Computed values

crystal; space group; case; functional; remark; result
rhombohedral magnesium titanium indium sulfide (Mg2TiIn3S8); R-3m; neutral magnesium vacancy defect (VMg), supercell size: 28 atoms; LDA; -; "net spin moment of the cell 0.000 μB; largest spin moment on one atom 0.000 μB"
rhombohedral potassium thallium chloride (KTlCl2); R3m; (11-20) face, 10.8 Å thin film; BLYP; -; electron affinity 1.67 eV
monoclinic Mo2AsS2(010); P21/m; 7.9 Å thin film; PET-OMAD-S (machine-learned potential); -; surface energy 1.40 J/m²
hexagonal titanium niobium nitride (TiNb2N3); P-6m2; -; PET-MAD-S 1.6 (machine-learned potential); -; bulk modulus 241 GPa
Mo2SeS3; Pm; sheet, 1 layer; rev-vdW-DF2; -; calculated smallest direct gap 1.669 eV
rhombohedral silver indium selenide (AgInSe2); R3m; (11-20) face, 8.6 Å thin film; HSE06; doubtful: this k-mesh is coarse for a metal; electron affinity 4.53 eV
lutetium zirconium oxide (Lu2ZrO5); -; (001) slab, approximately 11 Å thick, indexed in the ordered unit cell, with Y on the outermost Lu sites; HSE12s+SOC; -; calculated smallest direct gap 4.727 eV
triclinic ruthenium osmium phosphide (Ru2OsP12); P1; -; PBEsol; doubtful; hole mass (harmonic mean over directions) 0.545 m_e
hexagonal PuKCO5; P63/mmc; -; vdW-DF2; -; largest spin moment on one atom 3.176 μB
monoclinic Pt2Cu3 intermetallic; C2/m; neutral boron interstitial (B_i), supercell size: 30 atoms; HSEsol; -; density of states within about 0.4 eV of the Fermi level 0.322 states/eV per atom
trigonal Ga3As2Sb(10-10); P31m; 18.5 Å thin film; HSE06; -; calculated band gap 1.13 eV
monoclinic hafnium telluride (Hf2Te); C2/m; -; rev-vdW-DF2; -; density of states within about 0.4 eV of the Fermi level 0.704 states/eV per atom
orthorhombic ordered Si0.5Ge0.375Sn0.125; Pmm2; neutral germanium vacancy defect (VGe) (site 1 of 2), supercell size: 32 atoms; PBEsol; doubtful; "net spin moment of the cell 0.345 μB; largest spin moment on one atom 0.027 μB"
monoclinic ordered In0.375Ga0.125Al0.5As; Pm; neutral aluminum vacancy defect (VAl) (site 1 of 4), supercell size: 32 atoms; r2SCAN; doubtful: the moment doesn't fit the electron count, so bands are partly filled on this k-mesh; "calculated widest gap near the Fermi level 0.895 eV; calculated gap between filled and empty levels 0.000 eV"
orthorhombic Co4RhNiAl6 intermetallic; Imm2; -; HISS; -; "density of states within about 0.4 eV of the Fermi level 0.252 states/eV per atom; spin polarisation near the Fermi level -5.03 %; largest spin moment on one atom 1.487 μB"
tetragonal strontium hafnium carbide (SrHf7C8); P4/mmm; far configuration; r2SCAN; -; density of states within about 0.4 eV of the Fermi level 0.272 states/eV per atom
monoclinic hafnium platinum germanide (Hf2PtGe2); C2/m; -; r2SCAN; -; "lattice constant a 10.01 Å; lattice constant b 4.038 Å; lattice constant c 9.834 Å; density 13.09 g/cm³; mean distance to the nearest neighbour 2.581 Å; β of the conventional cell 117.1 °"
Bi2SbTe; R-3m; (11-20) surface, 13.8 Å film; PBEsol; -; "mean distance to the nearest neighbour 3.005 Å; distance between the film's outermost nuclei 11.70 Å; shortest distance between two atoms 2.925 Å"
hexagonal Sr2FeGa3 intermetallic; P63/mmc; nickel substitutional on iron (NiFe), on 1 of 6 sublattice sites; PBEsol+DMFT; not the ground state; "largest lasting moment of a d shell in the paramagnet 1.711 μB; largest instantaneous moment of a d shell 2.272 μB"
SrMg4AgZn2; R-3m; Cd substituting for Ag, 1 in 4; r2SCAN; -; substitution energy 0.22 eV
triclinic ordered In0.125Ga0.75Al0.125P; P1; neutral aluminum-on-gallium antisite defect (AlGa) (site 5 of 6), 32-atom supercell, elemental reference states; LDA; doubtful: it includes the strain energy of another functional's geometry; formation energy -0.13 eV
tetragonal ordered Sr0.5Ca2.5Mg2(110); P4/mmm; 5.6 Å thin film; r2SCAN; -; work function 2.82 eV
CaPd2In7; I4/mmm; (100) surface, 6.9 Å film; HSE06; -; work function 3.91 eV
orthorhombic Sr2GeO4(010); Fddd; 7.8 Å thin film; PBEsol; -; surface energy 1.01 J/m²